r2SCAN+U fit to orders, Monte Carlo run on perovskite F3KNi finished: antiferromagnetic ordering temperature T_N by total-energy mapping = 193 K [experiment: Néel temperature = 246 K (perovskite, single crystal)]
r2SCAN meta-GGA run on B4Mn2Mo (space group Immm) finished: maximum atomic magnetic moment μ_max = 2.21 μ_B, net magnetization = 0.83 T, magnitude of the spin polarization at the Fermi level = 23 %, E(lowest non-FM order) − E(FM) = 13 meV per magnetic atom